At the DFT-PBEsol level, Heusler FeNi2Si (Fm-3m) shows a net magnetic moment μ of 0.77 Bohr magnetons per atom. At the DFT-PBEsol level, cubic LuLaFe₄ (F4̄3m, cubic) shows a net magnetic moment μ of 1.24 Bohr magnetons per atom. At the DFT-PBEsol level, a 2D sheet of HfVO₄ shows a net magnetic moment μ of 0.17 Bohr magnetons per atom. At the DFT-PBE level, thortveitite-type Mn₂V₂O₇ ([010] axis strained uniaxially by -2.4%) shows a net magnetic moment μ of 0.91 Bohr magnetons per atom. According to DFT-PBE, monoclinic MoTa₂VO₈ (Cm, monoclinic) ((001)-plane biaxial strain: +1%, cell clamped out of plane) has a net magnetic moment μ of 0.25 Bohr magnetons per atom. At the DFT-PBEsol level, cubic BaLaFe₂O₆ (Fm3̄m, cubic) (FM ordering) shows a net magnetic moment μ of 0.66 Bohr magnetons per atom. At the PBE+SOC level, VNiSi (F-43m) shows a net magnetic moment μ of 0.31 Bohr magnetons per atom. At the r2SCAN+rVV10 level, cubic TmSb (F4̄3m, cubic) shows a net magnetic moment μ of 1.00 Bohr magnetons per atom. According to DFT-r2SCAN, cubic Sr₂MnBiO₆ (Fm3̄m, cubic) has a net magnetic moment μ of 0.34 Bohr magnetons per atom. At the DFT-PBE level, tetragonal TaVSe₅ (I4mm, tetragonal) shows a net magnetic moment μ of 0.12 Bohr magnetons per atom. At the PBE+U level, RbMn3F12 (I4/m) shows a net magnetic moment μ of 0.62 Bohr magnetons per atom. At the WC level, tetragonal rutile VO₂ shows a net magnetic moment μ of 0.33 Bohr magnetons per atom. At the DFT-r2SCAN level, NaCoMn2O6 (C2/m) shows a net magnetic moment μ of 0.60 Bohr magnetons per atom. According to PBE+U, monoclinic Ca₃MgCrO₆ (C2/c, monoclinic) has a net magnetic moment μ of 0.18 Bohr magnetons per atom. At the DFT-PBE level, triclinic NaMnO₂ (P1̄, triclinic) ((001)-plane biaxial strain: -3%, cell clamped out of plane) shows a net magnetic moment μ of 0.00 Bohr magnetons per atom. According to DFT-r2SCAN, tetragonal SrFeSnBi (I4/mmm, tetragonal) has a net magnetic moment μ of 0.00 Bohr magnetons per atom.